crystal & system & method & remark & core-level W 4f7/2 binding energy (from the Fermi level, calibrated to one measured line) [eV] & core-level W 4f7/2 binding-energy shift (relative to the substrate's own line) [eV] & initial-state part of the W 4f7/2 shift (relative to the substrate's own line) [eV] & final-state (screening) part of the W 4f7/2 shift (relative to the substrate's own line) [eV] \\
\hline
bare W(110) & surface W atom (bonded to 10 W, and to F of the adsorbate; level with the adsorbate-free surface's top heavy atom; one of 5 alike) beside reacted SF4 (split into S (on W) and 4 × F (on W)), coverage 0.88 per nm² & r2SCAN ΔSCF on r2SCAN+rVV10 geometries & its lab check passed, but had no case like this; other products may be lower & 31.34 & -0.05 & 0.09 & -0.14 \\